DFT results

With SCAN+rVV10, we obtain for AlGa2PAs2 (space group I-4m2, no. 119) (remark: doubtful) an electron effective mass of 0.10 m0.
Calculations on H2AlCl5 (space group P1) with DFT-LDA yield an electron effective mass of 0.44 m0.
Calculations on PbCaTe2 (space group P4/mmm, no. 123) with WC yield an electron effective mass of 0.13 m0.
With TASK, we obtain for Zn2CdMgO4 (space group R3m, no. 160) an electron effective mass of 0.31 m0.
Calculations on SnPb3Te4 (space group R-3m, no. 166) with optB86b-vdW (remark: doubtful) yield an electron effective mass of 0.13 m0.
Calculations on Cd4PbSe5 (space group I-4, no. 82) with r2SCAN meta-GGA yield an electron effective mass of 1.29 m0.
With DFT-LDA, we obtain for Li2KRbSe2 (space group P4mm, no. 99) an electron effective mass of 0.26 m0.
With r2SCAN meta-GGA, we obtain for ZrMg2O4 (space group Imma, no. 74) an electron effective mass of 1.21 m0.
With SCAN, we obtain for RbKLiBi (space group P21/m) an electron effective mass of 0.13 m0.
With GLLB-SC, we obtain for Zn2MgSe3 (space group I-4m2, no. 119) an electron effective mass of 0.16 m0.
With optB88-vdW, we obtain for HfPt2Se5Te (space group Cm) (remark: doubtful) an electron effective mass of 0.83 m0.
Calculations on InGa2AlSb4 (space group Amm2) with r2SCAN meta-GGA (remark: doubtful) yield an electron effective mass of 0.04 m0.
Calculations on PtSrO3 (space group Cmcm, no. 63) with r2SCAN meta-GGA yield an electron effective mass of 1.30 m0.
With TASK, we obtain for Hf3S5Se (space group Cm, no. 8) (remark: doubtful) an electron effective mass of 0.63 m0.
Calculations on Al3PAs2 (space group P3m1) with DFT (PBEsol) yield an electron effective mass of 0.38 m0.
With DFT (PBEsol), we obtain for Ga2Al2LuN5 (space group R3m, no. 160) an electron effective mass of 0.23 m0.